First-principles data

Compound & System & Functional & Remark & N(E) within ~0.2 eV of E$_{F}$ [states/eV per atom] \\
\hline
rhombohedral antimony & P = 1.5 GPa & DFT-PBE & doubtful & 0.110 \\